Computed values

Task: estimate the HSE06 result for KNaTeBr6 in P312, No. 149.
Answer: CBM effective mass 1.37 m₀

Task: estimate the r2SCAN+rVV10 result for a two-dimensional (2D) nanosheet of InPbClI2 in Cmcm, No. 63 (3 layers).
Answer: CBM effective mass 0.45 m₀

Q: What does PBEsol give for SrYAuSe3 in P21/m (remark: doubtful: the gap is so narrow that the bands may be inverted)?
A: The CBM effective mass is 0.19 m₀.

Q: What does r²SCAN give for Al2In2AsSb3 in C2?
A: The CBM effective mass is 0.07 m₀.

Q: What does TASK give for a two-dimensional (2D) nanosheet of MoTe2 in P-6m2, No. 187 (1 layer)?
A: The CBM effective mass is 0.49 m₀.

Task: estimate the HSE06 result for Ge8Sn4SeSTe10 in Cm, No. 8 (remark: doubtful: the cells may differ in a second way, such as a distortion that only some of them made, so their differences needn't come from the stated change).
Answer: CBM effective mass 0.17 m₀

Q: What does r2SCAN+rVV10 give for a two-dimensional (2D) nanosheet of SnPtO4 in C2/m, No. 12 (3 layers) (remark: doubtful)?
A: The CBM effective mass is 0.70 m₀.

Task: estimate the r²SCAN result for MgLa2SiO6 in I4/m, No. 87.
Answer: CBM effective mass 0.59 m₀

Task: estimate the r²SCAN result for ordered Mg1.5Zn0.5GaPN4 in P1, No. 1.
Answer: CBM effective mass 0.32 m₀

Q: What does r²SCAN give for TiO2 in P6_3/mmc, No. 194?
A: The CBM effective mass is 1.03 m₀.
Measurements on TiO2 (anatase, I41/amd) find an electron mass of 1 m_e (approximate).

Q: What does TASK give for AgCoF4 in Cmmm, No. 65 (remark: not the ground state; doubtful)?
A: The CBM effective mass is 3.47 m₀.

Task: estimate the GAM result for ordered PbCdS1.5Te0.5 in Cm, No. 8.
Answer: CBM effective mass 0.28 m₀

Q: What does r²SCAN give for ordered In0.5Al0.5P0.25Sb0.75 in Cmm2, No. 35?
A: The CBM effective mass is 0.17 m₀.

Task: estimate the r²SCAN result for Na2SrCoO4 in I-4, No. 82.
Answer: CBM effective mass 1.96 m₀

Task: estimate the r²SCAN result for Ga5P3As2 in Cm (remark: doubtful).
Answer: CBM effective mass 0.26 m₀

Q: What does HSE06 give for ordered Ba0.5Sr0.5Se0.25Te0.75 in Cmmm, No. 65 (remark: doubtful)?
A: The CBM effective mass is 0.37 m₀.

Q: What does rVV10 give for SnGeO3 in R-3 (remark: doubtful: differences from other cells or methods may come from unequal k-meshes, smearings or other settings)?
A: The CBM effective mass is 0.90 m₀.

Task: estimate the PBEsol+D3(BJ) result for KNa2GaH6 in Fm-3m.
Answer: CBM effective mass 0.34 m₀

Task: estimate the r2SCAN+D3(BJ) result for a two-dimensional (2D) nanosheet of ordered Hf0.25Zr0.75S2 in P2/m, No. 10 (2 layers) (remark: doubtful).
Answer: CBM effective mass 0.54 m₀

Q: What does PBEsol give for ordered Sr0.5Ca0.5BiO3 in R3, No. 146?
A: The CBM effective mass is 0.43 m₀.

Task: estimate the r2SCAN+rVV10 result for Mg2MnI3Br3 in P1 (remark: doubtful).
Answer: CBM effective mass 1.64 m₀

Q: What does PBEsol give for Ba2PN3 in P-1?
A: The CBM effective mass is 0.65 m₀.

Task: estimate the r2SCAN+D3(BJ) result for SbAsP6 in R3, No. 146.
Answer: CBM effective mass 0.74 m₀

Task: estimate the r2SCAN+rVV10 result for HfSn2S5Se in Cm.
Answer: CBM effective mass 0.82 m₀